We ran r²SCAN on Pb$_2$SrLi$_6$O$_6$ (R$\bar{3}$, #148) and found that its volume is 12.4 Å³/atom.
When AlMg$_2$LiTe$_4$ (I$\bar{4}$2m, #121) is calculated with HSE06, the calculated least direct gap is 3.35 eV and the calculated band gap with spin-orbit coupling is 3.08 eV.
When BaAc2S4 (I-42d) is calculated with r²SCAN+rVV10, the density is 6.30 g/cm³, the energy above competing phases is -25 meV/atom and the cohesive energy is 5.74 eV/atom.
We ran r²SCAN on ZrHfAs (112) (I4/mmm, #139) (slab: large) and found that its adsorption energy of H by r2SCAN is -1.22 eV.
We ran r²SCAN on Ba$_{11}$As$_4$Se$_5$ (Cc, #9) and found that its net magnetic moment is 0.00 μB/atom.
We ran r²SCAN+U on beta-alumina-type Fe$_{11}$KO$_{17}$ and found that its calculated least direct gap is 2.04 eV.
We ran r²SCAN on Zn$_{11}$Cu$_2$Pt$_7$ (115) (P4/mmm, #123) (slab: large) and found that its adsorption energy of H by r2SCAN is -0.47 eV, its adsorption energy of CH3 by r2SCAN is 0.62 eV and its adsorption energy of H less that of CH3 by r2SCAN is -1.08 eV.
We ran r²SCAN on Zr$_3$Si$_2$S (Pmmn, #59) and found that its shear modulus is 83 GPa and its Young's modulus is 208 GPa.